We ran PBEsol on the (001) surface of sodium tetrathioarsenate [I4̄3m] (7.0 Å film) and found that its CBM depth below vacuum is 4.06 eV.
We ran PBEsol on the (110) surface of rutile GeO2 [P42/mnm] (6.3 Å film) and found that its CBM depth below vacuum is 6.19 eV.
When the (0001) surface of alpha-Ga2O3 [R-3c] (9.1 Å film) is calculated with PBE, the CBM depth below vacuum is 4.19 eV. Experimentally, Ga2O3 (C2/m) has an electron affinity of 4 eV (approximate).
When the (100) surface of strontium lead hafnium oxide (SrPbHf₂O₆) [I4̄2m] (11.4 Å film) is calculated with PBEsol, the CBM depth below vacuum is 2.78 eV.
We ran WC on the (001) surface of rock-salt lead monoselenide [Fm3̄m] (18.5 Å film) and found that its CBM depth below vacuum is 3.67 eV. In experiments on PbSe (Fm-3m), the electron affinity is 4.2 eV.
When the (010) surface of mercury phosphide (HgP₄) [P2₁/c] (7.8 Å film) is calculated with PBEsol, the CBM depth below vacuum is 4.52 eV.
We ran LDA on the (112̄0) surface of CuPt-ordered In₀.₅Al₀.₅P [R3m] (10.1 Å film) and found that its CBM depth below vacuum is 4.46 eV.
When the (110) surface of lithium alanate [P4̄3m] (11.3 Å film) is calculated with LDA, the CBM depth below vacuum is 3.63 eV.
When the (112̄0) surface of magnesium tin nitride [P6̄m2] (3.7 Å film) is calculated with PBE, the CBM depth below vacuum is 4.45 eV.
We ran HSEsol on the (11-20) surface of CuYOS [R3m] (7.6 Å film) and found that its CBM depth below vacuum is 2.12 eV.
When the (010) surface of Ge₅Si [Imm2] (6.0 Å film, hydrogen-capped) is calculated with PBEsol, the CBM depth below vacuum is 3.39 eV.
We ran LDA on a (001) film of KF (about 14 Å thick, with Ag for the outermost K) and found that its CBM depth below vacuum is 5.06 eV.
When the (112̄0) surface of BeCdSSe [R3m] (3.9 Å film) is calculated with PBE0@PBE, the CBM depth below vacuum is 2.78 eV.
When the (112̄0) surface of ordered Si₀.₅Ge₀.₂₅Sn₀.₂₅ [P3m1] (4.1 Å film, hydrogen-capped) is calculated with rSCAN, the CBM depth below vacuum is 2.92 eV.
When the (101̄0) surface of wurtzite indium monophosphide [P6₃mc] (3.6 Å film) is calculated with PBE+D3, the CBM depth below vacuum is 3.59 eV. Measurements on InP (cubic, F-43m) find an electron affinity of 4.38 eV.
When the (010) surface of strontium phosphide (Sr₃P₄) [Fdd2] (8.6 Å film) is calculated with HSE06@PBE, the CBM depth below vacuum is 1.83 eV.
When the (001) surface of NaBiSe2 [Fd-3m] (6.0 Å film) is calculated with PBE, the CBM depth below vacuum is 3.26 eV.
When neutral V_{S} in a sheet of germanium(II) sulfide (32-atom cell) is calculated with HSE03, the CBM depth below vacuum is 3.65 eV.
When a 2D sheet of hafnium tin selenide (HfSnSe₄) [C2/m] (1 layer) is calculated with PBE+D3(BJ), the CBM depth below vacuum is 5.16 eV.
We ran PBE+D3(BJ) on the (112̄0) surface of 2H-gallium(III) antimonide (4.3 Å film) and found that its CBM depth below vacuum is 3.54 eV. Experimentally, GaSb (zinc blende, F-43m) has an electron affinity of 4.06 eV.
We ran LDA on the (112̄0) surface of AlBN₂ [P3m1] (7.1 Å film) and found that its CBM depth below vacuum is 2.74 eV.
When the (100) surface of mercury zinc telluride (Hg₂ZnTe₃) [Imm2] (9.1 Å film) is calculated with PBE, the CBM depth below vacuum is 4.23 eV.
We ran PBE+D3 on the (100) surface of AlNO₄ [I4̄] (6.9 Å film) and found that its CBM depth below vacuum is 4.55 eV.
We ran PBEsol on the (112̄0) surface of ordered Cd₀.₅Hg₀.₅S [R3m] (6.2 Å film) and found that its CBM depth below vacuum is 4.42 eV.